Relaxed structures from a DFT study of vanadium (V, which isn't a vacancy) on Bi's site in BiSbTe3 (P2/m)

They can include metastable forms and reference structures, such as a clean host or a free molecule. Learned potentials proposed many of the starting structures, and made any amorphous part.

A periodic cell (Bi9Sb10Te30V, charge -1, net moment 3 μB), relaxed in HSE06:
50
Lattice="-7.5259 8.6777 0.0044 5.0161 4.3389 10.3884 2.5098 8.6777 -10.3928" pbc="T T T"
Sb 1.351 10.846 -8.404
Bi -2.508 13.083 -8.363
Te -3.701 15.389 -6.885
Te 0.13 8.671 -6.744
Te 0.104 13.023 -6.728
Te -1.207 6.501 -3.713
Te 2.42 8.677 -3.663
Te -1.213 10.844 -3.719
Te 2.455 13 -3.65
Te -1.207 15.14 -3.67
Te -5.114 13.029 -3.645
Sb 1.244 6.49 -1.988
Bi -2.516 8.674 -2.005
Sb -6.304 10.85 -1.96
Sb 1.26 10.817 -1.975
Bi -2.506 12.99 -2.001
Bi 5.028 12.984 -1.996
Bi -2.498 17.316 -1.991
Sb 1.274 15.146 -1.925
Te 0.008 4.327 -0.034
Te 0.002 8.682 0.001
Te 3.741 10.843 -0.01
Te 0.016 13.019 -0.008
Te -3.755 15.186 0.002
Te 3.753 15.174 -0.018
Te 0.013 17.333 -0.003
Te -3.839 6.617 0.069
Te -7.426 8.679 0.061
Te -3.821 10.746 0.076
V -5.023 8.688 1.785
Bi 2.468 4.305 2.028
Sb -1.302 6.55 2
Bi 2.485 8.682 2.042
Sb -1.295 10.82 1.998
Sb 6.355 10.89 1.992
Bi 2.495 13.031 2.02
Sb -1.241 15.201 2
Te -2.657 8.677 3.446
Te 1.318 1.986 3.525
Te 1.166 6.505 3.725
Te 5.131 8.674 3.654
Te 1.189 10.839 3.729
Te -2.444 12.984 3.662
Te 1.202 15.206 3.726
Te 3.79 6.524 6.692
Te -0.098 8.681 6.742
Te -3.694 10.829 6.68
Te -0.096 13.023 6.728
Bi 2.49 8.672 8.374
Sb -1.258 10.838 8.392

A periodic cell (Bi9Sb10Te30V, charge +2), relaxed in HSE06 with forces of up to 0.11 eV/Å left:
50
Lattice="-7.5259 8.6777 0.0044 5.0161 4.3389 10.3884 2.5098 8.6777 -10.3928" pbc="T T T"
Sb 1.309 10.807 -8.394
Bi -2.503 13.046 -8.387
Te -3.641 15.523 -7
Te 0.095 8.662 -6.724
Te 0.117 12.979 -6.746
Te -1.202 6.516 -3.715
Te 2.44 8.67 -3.673
Te -1.192 10.843 -3.722
Te -1.201 15.137 -3.685
Te -5.126 12.987 -3.624
Te 2.474 13.032 -3.648
Sb 1.249 6.504 -1.961
Bi -2.474 8.674 -2.039
Sb -6.271 10.818 -2.002
Sb 1.249 10.794 -1.983
Bi -2.488 13.016 -2.026
Bi 4.998 12.972 -2.033
Bi -2.508 17.335 -1.993
Sb 1.251 15.174 -1.917
Te -0.023 4.374 0.021
Te 3.759 6.49 0.026
Te 0.002 8.686 -0.003
Te 3.774 10.857 0.011
Te -0.007 12.978 0.03
Te 3.766 15.185 0.038
Te 0.014 17.348 0.005
Te -3.907 6.721 0.155
Te -7.263 8.676 0.212
Te -3.895 10.624 0.18
V -5.025 8.671 1.754
Bi 2.53 4.322 2.009
Sb -1.289 6.464 1.958
Bi 2.472 8.685 2.04
Sb -1.279 10.89 1.994
Sb 6.282 10.89 1.989
Bi 2.477 13.04 2.049
Sb -1.227 15.226 2.017
Te -2.861 8.67 3.317
Te 1.412 1.83 3.414
Te 1.153 6.487 3.698
Te 5.135 8.719 3.668
Te 1.127 10.833 3.729
Te -2.432 13.011 3.678
Te 1.209 15.227 3.74
Te 3.817 6.545 6.683
Te -3.684 10.822 6.682
Te -0.09 13.053 6.711
Te -0.121 8.685 6.767
Bi 2.548 8.666 8.368
Sb -1.261 10.835 8.376

A periodic cell (Bi9Sb10Te30V, charge +2, net moment 2 μB), relaxed in HSE06:
50
Lattice="-7.5259 8.6777 0.0044 5.0161 4.3389 10.3884 2.5098 8.6777 -10.3928" pbc="T T T"
Sb 1.327 10.839 -8.386
Bi -2.523 13.054 -8.357
Te -3.698 15.419 -6.9
Te 0.111 8.68 -6.706
Te 0.101 13.014 -6.706
Te -1.192 10.858 -3.751
Te -1.19 6.524 -3.75
Te 2.43 8.662 -3.695
Te -5.122 12.996 -3.657
Te 2.46 13.001 -3.676
Te -1.2 15.15 -3.693
Bi -2.465 8.683 -2.053
Bi 5 12.981 -2.062
Sb 1.253 6.481 -1.994
Sb -6.282 10.841 -2
Sb 1.267 10.789 -1.988
Bi -2.48 13.021 -2.036
Bi -2.503 17.331 -2.016
Sb 1.264 15.161 -1.915
Te -0.002 4.339 -0.012
Te 0.007 8.674 -0.011
Te 3.742 10.843 -0.021
Te 0.019 13.018 -0.009
Te -3.757 15.182 -0.004
Te 3.759 15.18 -0.014
Te 0.018 17.345 -0.006
Te -3.862 6.663 0.134
Te -3.856 10.697 0.134
Te -7.37 8.659 0.159
V -5.034 8.674 1.767
Bi 2.471 4.314 2.032
Sb -1.299 6.532 2.032
Sb -1.301 10.829 2.014
Sb 6.327 10.915 2.016
Bi 2.467 13.027 2.04
Sb -1.255 15.209 2.019
Bi 2.49 8.689 2.078
Te -2.732 8.677 3.44
Te 1.35 1.914 3.507
Te 5.116 8.664 3.696
Te -2.443 12.983 3.678
Te 1.185 15.192 3.748
Te 1.163 6.491 3.765
Te 1.166 10.829 3.762
Te -3.666 10.837 6.648
Te 3.802 6.546 6.65
Te -0.083 8.712 6.736
Te -0.09 13.05 6.698
Bi 2.523 8.666 8.35
Sb -1.245 10.84 8.361

A periodic cell (Bi9Sb10Te30V, charge -2), relaxed in HSE06 with forces of up to 0.10 eV/Å left:
50
Lattice="-7.5259 8.6777 0.0044 5.0161 4.3389 10.3884 2.5098 8.6777 -10.3928" pbc="T T T"
Sb 1.314 10.838 -8.421
Bi -2.501 13.099 -8.366
Te -3.571 15.505 -6.952
Te 0.112 8.677 -6.746
Te 0.133 12.987 -6.743
Te -1.252 6.503 -3.733
Te -1.196 10.859 -3.704
Te 2.418 8.691 -3.632
Te 2.49 13.007 -3.598
Te -5.144 13.054 -3.61
Te -1.183 15.145 -3.646
Sb 1.247 6.493 -1.971
Bi -2.49 8.697 -2.034
Bi -2.484 13.011 -2.017
Bi 5.041 13.019 -1.969
Bi -2.472 17.329 -1.971
Sb 1.322 10.818 -1.935
Sb -6.316 10.851 -1.878
Sb 1.28 15.172 -1.825
Te -0.037 4.343 -0.032
Te 3.723 6.516 -0.002
Te -0.04 8.695 0.025
Te 3.772 10.844 0.035
Te -0.022 13.026 0.026
Te 3.778 15.182 0.037
Te 0.007 17.336 0.021
Te -3.856 6.667 0.093
Te -7.336 8.706 0.116
Te -3.874 10.695 0.094
V -4.979 8.691 1.762
Bi 2.478 4.294 2.003
Sb -1.307 6.507 1.959
Bi 2.428 8.681 2.032
Sb -1.33 10.851 2.023
Sb 6.309 10.897 2.018
Bi 2.455 13.042 2.031
Sb -1.26 15.223 1.98
Te 1.413 1.889 3.443
Te -2.754 8.658 3.377
Te 5.135 8.729 3.636
Te 1.154 6.493 3.71
Te 1.138 10.851 3.733
Te -2.47 13.011 3.663
Te 1.189 15.24 3.717
Te 3.751 6.527 6.699
Te -3.709 10.826 6.703
Te -0.176 8.697 6.778
Te -0.145 13.052 6.764
Bi 2.485 8.697 8.343
Sb -1.273 10.875 8.404

A periodic cell (Bi9Sb10Te30V, charge -2, net moment 4 μB), relaxed in HSE06:
50
Lattice="-7.5259 8.6777 0.0044 5.0161 4.3389 10.3884 2.5098 8.6777 -10.3928" pbc="T T T"
Sb 1.35 10.858 -8.417
Bi -2.506 13.081 -8.369
Te -3.69 15.398 -6.889
Te 0.13 8.664 -6.746
Te 0.111 13.013 -6.746
Te -1.2 6.49 -3.71
Te -1.19 10.849 -3.715
Te -1.192 15.156 -3.656
Te 2.439 8.702 -3.649
Te 2.46 13.012 -3.638
Te -5.104 13.052 -3.634
Sb 1.247 6.477 -1.977
Bi -2.508 8.674 -2.014
Sb 1.274 10.813 -1.968
Bi -2.498 13 -2.001
Bi 5.015 12.989 -1.993
Bi -2.502 17.333 -1.981
Sb -6.3 10.839 -1.938
Sb 1.273 15.151 -1.894
Te -0.001 4.331 -0.041
Te 0 8.679 -0.001
Te 3.75 10.842 0.002
Te 0.01 13.014 0.006
Te -3.76 15.183 -0.002
Te 3.763 15.174 -0.006
Te 0.015 17.338 0.005
Te -3.835 6.613 0.056
Te -7.414 8.683 0.052
Te -3.831 10.737 0.061
V -5.022 8.686 1.776
Bi 2.47 4.307 2.018
Sb -1.295 6.542 1.969
Bi 2.479 8.677 2.039
Sb -1.305 10.814 1.99
Sb 6.354 10.899 1.997
Bi 2.492 13.029 2.022
Sb -1.244 15.205 1.997
Te -2.666 8.657 3.423
Te 1.313 1.984 3.511
Te 5.126 8.671 3.644
Te 1.155 6.493 3.711
Te 1.167 10.83 3.723
Te -2.453 12.974 3.654
Te 1.205 15.213 3.721
Te 3.79 6.508 6.692
Te -3.701 10.831 6.686
Te -0.099 13.029 6.744
Te -0.122 8.674 6.762
Bi 2.482 8.668 8.362
Sb -1.269 10.841 8.409

A periodic cell (Bi9Sb10Te30V, charge +1, net moment 1 μB), relaxed in DD-RSH-CAM:
50
Lattice="-7.5259 8.6777 0.0044 5.0161 4.3389 10.3884 2.5098 8.6777 -10.3928" pbc="T T T"
Sb 1.333 10.831 -8.4
Bi -2.5 13.061 -8.349
Te -3.673 15.429 -6.88
Te 0.119 8.672 -6.697
Te 0.121 13.002 -6.692
Te -1.191 6.516 -3.765
Te -1.198 10.853 -3.762
Te 2.43 8.672 -3.704
Te -5.114 13.016 -3.677
Te 2.462 13.005 -3.69
Te -1.196 15.144 -3.709
Bi -2.481 8.675 -2.051
Bi 5.008 12.978 -2.052
Sb 1.258 6.491 -1.995
Sb -6.286 10.844 -1.994
Sb 1.26 10.803 -1.987
Bi -2.49 13.011 -2.031
Bi -2.498 17.332 -2.018
Sb 1.268 15.159 -1.929
Te 0.004 4.338 -0.014
Te 0.009 8.676 -0.001
Te 3.76 10.845 -0.004
Te 0.012 13.007 0.005
Te -3.753 15.18 0.01
Te 3.77 15.179 0
Te 0.022 17.343 0.001
Te -3.85 6.652 0.109
Te -7.376 8.666 0.116
Te -3.842 10.706 0.112
V -5.021 8.677 1.765
Bi 2.489 4.313 2.041
Sb -1.29 6.521 2.021
Sb -1.285 10.828 2.023
Sb 6.333 10.899 2.011
Sb -1.235 15.211 2.019
Bi 2.493 8.687 2.074
Bi 2.488 13.03 2.05
Te 1.359 1.917 3.525
Te -2.713 8.665 3.46
Te 5.133 8.674 3.706
Te -2.434 12.989 3.698
Te 1.175 6.493 3.775
Te 1.18 10.829 3.784
Te 1.207 15.203 3.772
Te 3.8 6.533 6.631
Te -3.679 10.83 6.631
Te -0.088 8.689 6.715
Te -0.088 13.045 6.684
Bi 2.528 8.662 8.338
Sb -1.245 10.84 8.362

A periodic cell (Bi9Sb10Te30V, charge +1, net moment 3 μB), relaxed in DD-RSH-CAM with forces of up to 0.12 eV/Å left:
50
Lattice="-7.5259 8.6777 0.0044 5.0161 4.3389 10.3884 2.5098 8.6777 -10.3928" pbc="T T T"
Sb 1.343 10.849 -8.38
Bi -2.516 13.066 -8.34
Te 3.809 10.669 -6.781
Te -3.734 15.343 -6.803
Te 0.129 8.676 -6.682
Te 0.094 13.031 -6.676
Te -1.195 6.517 -3.774
Te -1.195 10.858 -3.782
Te 2.432 8.667 -3.725
Te -5.113 12.997 -3.686
Te 2.459 13.003 -3.704
Te -1.205 15.161 -3.734
Bi -2.483 8.679 -2.053
Bi 5.029 12.984 -2.066
Sb 1.256 6.475 -2.021
Sb -6.29 10.849 -1.982
Sb 1.273 10.804 -2.008
Bi -2.486 13.005 -2.043
Bi -2.49 17.328 -2.039
Sb 1.275 15.148 -1.947
Te 0.02 4.323 -0.032
Te 0.013 8.67 -0.013
Te 3.738 10.838 -0.023
Te 0.026 13.023 -0.018
Te -3.745 15.193 -0.013
Te 3.755 15.165 -0.036
Te 0.016 17.342 -0.013
Te -3.822 6.602 0.073
Te -7.446 8.666 0.081
Te -3.804 10.756 0.076
V -5.018 8.68 1.832
Sb -1.289 6.555 2.048
Sb -1.285 10.817 2.029
Sb 6.347 10.902 2.014
Sb -1.241 15.207 2.019
Bi 2.469 4.302 2.057
Bi 2.491 8.683 2.081
Bi 2.495 13.027 2.054
Te -2.609 8.672 3.536
Te 5.12 8.659 3.709
Te -2.436 12.977 3.705
Te 1.186 6.49 3.798
Te 1.199 10.831 3.791
Te 1.203 15.182 3.777
Te 3.801 6.535 6.626
Te -3.684 10.84 6.603
Te -0.066 8.706 6.708
Te -0.082 13.039 6.689
Bi 2.509 8.674 8.352
Sb -1.246 10.836 8.36

A periodic cell (Bi9Sb10Te30V, charge -1, net moment 3 μB), relaxed in DD-RSH-CAM:
50
Lattice="-7.5259 8.6777 0.0044 5.0161 4.3389 10.3884 2.5098 8.6777 -10.3928" pbc="T T T"
Sb 1.349 10.846 -8.397
Bi -2.506 13.079 -8.349
Te -3.716 15.365 -6.836
Te 0.131 8.67 -6.716
Te 0.107 13.019 -6.7
Te -1.215 10.843 -3.752
Te -1.209 6.503 -3.746
Te 2.417 8.679 -3.69
Te -5.12 13.032 -3.674
Te 2.44 13.001 -3.683
Te -1.203 15.148 -3.706
Sb 1.244 6.493 -1.992
Bi -2.517 8.674 -2.019
Sb 1.257 10.822 -1.981
Sb -6.304 10.853 -1.972
Bi -2.508 12.992 -2.015
Bi 5.022 12.985 -2.012
Bi -2.5 17.319 -2.005
Sb 1.273 15.148 -1.935
Te 0.009 4.329 -0.032
Te 0 8.68 0.001
Te 3.743 10.843 -0.008
Te 0.014 13.017 -0.007
Te -3.756 15.184 0.003
Te 3.757 15.175 -0.016
Te 0.012 17.336 -0.001
Te -3.833 6.601 0.057
Te -7.443 8.677 0.052
Te -3.812 10.761 0.065
V -5.021 8.687 1.806
Bi 2.472 4.306 2.043
Sb -1.297 6.548 2.008
Sb -1.289 10.819 2.003
Sb 6.351 10.884 1.997
Bi 2.5 13.03 2.033
Sb -1.24 15.197 2.003
Bi 2.488 8.682 2.054
Te -2.621 8.676 3.493
Te 1.307 2.009 3.577
Te 5.131 8.671 3.68
Te -2.439 12.983 3.688
Te 1.172 6.504 3.758
Te 1.194 10.84 3.759
Te 1.205 15.203 3.756
Te -3.7 10.827 6.645
Te 3.792 6.519 6.653
Te -0.103 8.679 6.712
Te -0.099 13.027 6.699
Bi 2.489 8.671 8.36
Sb -1.258 10.838 8.385

A periodic cell (Bi9Sb10Te30V, charge +2), relaxed in DD-RSH-CAM:
50
Lattice="-7.5259 8.6777 0.0044 5.0161 4.3389 10.3884 2.5098 8.6777 -10.3928" pbc="T T T"
Sb 1.331 10.839 -8.37
Bi -2.516 13.037 -8.345
Te -3.689 15.447 -6.917
Te 0.112 8.678 -6.686
Te 0.105 13.011 -6.677
Te -1.189 6.526 -3.775
Te -1.206 10.855 -3.783
Te 2.436 8.66 -3.719
Te -5.111 13.008 -3.682
Te 2.455 12.993 -3.699
Te -1.209 15.151 -3.711
Bi -2.472 8.684 -2.075
Bi 5.013 12.981 -2.079
Sb 1.251 6.476 -2.008
Sb 1.257 10.786 -2.006
Sb -6.294 10.857 -2.009
Bi -2.482 13.019 -2.041
Bi -2.5 17.328 -2.024
Sb 1.263 15.155 -1.921
Te 0.001 4.332 -0.017
Te 0.005 8.668 0.006
Te 3.735 10.849 -0.024
Te 0.016 13.024 -0.005
Te -3.752 15.171 0.012
Te 3.764 15.189 -0.007
Te 0.017 17.354 -0.002
Te -7.39 8.659 0.134
Te -3.877 6.676 0.155
Te -3.868 10.667 0.153
V -5.019 8.649 1.769
Bi 2.475 4.318 2.05
Sb -1.292 10.829 2.018
Sb 6.319 10.921 1.991
Sb -1.251 15.203 2.032
Sb -1.291 6.543 2.05
Bi 2.495 8.696 2.09
Bi 2.47 13.02 2.063
Te 1.376 1.887 3.512
Te -2.722 8.682 3.453
Te 5.129 8.679 3.71
Te -2.439 12.986 3.699
Te 1.174 6.492 3.8
Te 1.175 10.827 3.793
Te 1.195 15.193 3.779
Te 3.785 6.556 6.609
Te -3.673 10.83 6.627
Te -0.098 8.718 6.723
Te -0.094 13.05 6.688
Bi 2.51 8.664 8.331
Sb -1.264 10.852 8.382

A periodic cell (Bi9Sb10Te30V, charge -2), relaxed in DD-RSH-CAM:
50
Lattice="-7.5259 8.6777 0.0044 5.0161 4.3389 10.3884 2.5098 8.6777 -10.3928" pbc="T T T"
Sb 1.328 10.832 -8.42
Bi -2.492 13.1 -8.346
Te -3.579 15.511 -6.915
Te 0.115 8.665 -6.723
Te 0.139 12.996 -6.722
Te -1.248 6.501 -3.759
Te -1.191 10.86 -3.738
Te -1.186 15.16 -3.663
Te 2.428 8.696 -3.644
Te 2.477 13.013 -3.622
Te -5.132 13.058 -3.629
Bi -2.492 8.691 -2.051
Sb 1.244 6.495 -1.965
Bi -2.478 13.015 -2.033
Bi 5.023 13.012 -2.004
Bi -2.484 17.347 -1.982
Sb -6.307 10.849 -1.917
Sb 1.298 10.828 -1.939
Sb 1.265 15.189 -1.845
Te -0.037 4.34 -0.029
Te 3.734 6.506 -0.006
Te -0.027 8.696 0.015
Te 3.78 10.854 0.038
Te -0.022 13.016 0.031
Te 3.789 15.183 0.026
Te 0.018 17.348 0.022
Te -3.853 6.658 0.077
Te -7.327 8.692 0.132
Te -3.878 10.685 0.099
V -4.999 8.683 1.755
Bi 2.472 4.303 2.039
Sb -1.308 6.515 1.957
Sb -1.32 10.842 2.017
Sb 6.305 10.884 2.017
Bi 2.462 13.044 2.048
Sb -1.252 15.223 1.987
Bi 2.433 8.677 2.054
Te -2.771 8.655 3.401
Te 1.386 1.907 3.501
Te 5.13 8.717 3.659
Te -2.454 13.004 3.685
Te 1.159 6.495 3.751
Te 1.136 10.846 3.757
Te 1.204 15.243 3.751
Te 3.742 6.527 6.662
Te -3.725 10.823 6.668
Te -0.132 13.053 6.739
Te -0.18 8.695 6.762
Bi 2.483 8.689 8.323
Sb -1.282 10.873 8.417

A periodic cell (Bi9Sb10Te30V, charge -2, net moment 4 μB), relaxed in DD-RSH-CAM:
50
Lattice="-7.5259 8.6777 0.0044 5.0161 4.3389 10.3884 2.5098 8.6777 -10.3928" pbc="T T T"
Sb 1.349 10.855 -8.409
Bi -2.504 13.078 -8.352
Te -3.698 15.378 -6.846
Te 0.131 8.664 -6.722
Te 0.113 13.008 -6.723
Te -1.207 6.494 -3.739
Te 2.437 8.704 -3.671
Te -1.195 10.849 -3.744
Te 2.45 13.015 -3.662
Te -5.109 13.055 -3.656
Te -1.192 15.164 -3.686
Sb 1.245 6.484 -1.984
Bi -2.511 8.675 -2.031
Sb -6.301 10.844 -1.953
Sb 1.27 10.82 -1.977
Bi -2.5 13.001 -2.018
Bi 5.012 12.989 -2.011
Bi -2.502 17.336 -1.998
Sb 1.271 15.155 -1.907
Te -0.002 4.334 -0.039
Te -3.829 6.6 0.045
Te -7.43 8.681 0.042
Te -0.002 8.679 0
Te -3.822 10.751 0.05
Te 3.752 10.843 0.004
Te 0.008 13.012 0.008
Te -3.76 15.181 0
Te 3.768 15.175 -0.003
Te 0.015 17.341 0.007
V -5.021 8.686 1.792
Bi 2.471 4.305 2.034
Sb -1.29 6.538 1.979
Sb -1.299 10.811 1.999
Sb 6.352 10.891 2.004
Bi 2.497 13.028 2.038
Sb -1.242 15.2 2.004
Bi 2.481 8.676 2.054
Te -2.639 8.654 3.46
Te 1.308 2.004 3.558
Te 1.164 6.491 3.739
Te 5.125 8.668 3.666
Te -2.45 12.973 3.675
Te 1.21 15.21 3.75
Te 1.177 10.831 3.752
Te 3.788 6.504 6.658
Te -0.123 8.673 6.739
Te -3.71 10.83 6.655
Te -0.102 13.034 6.72
Bi 2.482 8.667 8.346
Sb -1.27 10.842 8.401

A periodic cell (Bi9Sb10Te30V, net moment 2 μB), relaxed in DD-RSH-CAM:
50
Lattice="-7.5259 8.6777 0.0044 5.0161 4.3389 10.3884 2.5098 8.6777 -10.3928" pbc="T T T"
Sb 1.346 10.841 -8.389
Bi -2.516 13.073 -8.342
Te -3.726 15.356 -6.825
Te 0.121 8.674 -6.704
Te 0.095 13.027 -6.692
Te -1.21 6.508 -3.753
Te -1.209 10.852 -3.761
Te 2.421 8.674 -3.7
Te -5.117 13.014 -3.673
Te 2.45 13.009 -3.688
Te -1.211 15.159 -3.719
Sb 1.245 6.484 -2.006
Bi -2.504 8.676 -2.039
Sb -6.299 10.849 -1.975
Sb 1.256 10.813 -1.996
Bi -2.5 13.003 -2.036
Bi 5.018 12.983 -2.046
Bi -2.5 17.324 -2.025
Sb 1.273 15.151 -1.944
Te 0.011 4.327 -0.03
Te 0.007 8.679 -0.01
Te 3.739 10.845 -0.015
Te 0.012 13.018 -0.006
Te -3.754 15.189 -0.005
Te 3.751 15.168 -0.027
Te 0.008 17.343 -0.008
Te -3.83 6.606 0.064
Te -7.444 8.675 0.069
Te -3.811 10.756 0.073
V -5.02 8.682 1.82
Sb -1.295 6.546 2.034
Sb -1.286 10.824 2.019
Sb 6.339 10.889 2.007
Bi 2.492 13.031 2.042
Sb -1.24 15.206 2.013
Bi 2.469 4.304 2.05
Bi 2.481 8.681 2.066
Te -2.622 8.671 3.502
Te 1.305 1.999 3.59
Te 5.117 8.67 3.689
Te -2.438 12.982 3.693
Te 1.181 6.497 3.772
Te 1.192 10.836 3.769
Te 1.205 15.196 3.763
Te 3.797 6.527 6.645
Te -3.699 10.834 6.63
Te -0.085 8.691 6.721
Te -0.093 13.035 6.703
Bi 2.502 8.67 8.355
Sb -1.257 10.834 8.374
